Simulation summary

PBEsol predicts that CsTlI₄ (space group P2₁/c) has a formation energy from the elements of -0.92 eV atom⁻¹. As measured, WO3 (monoclinic, P21/c) has a formation enthalpy of -842.7 kJ/mol (298 K). r2SCAN predicts that hexagonal tungstic oxide (space group P6₃/mcm) has a formation energy from the elements of -2.30 eV atom⁻¹.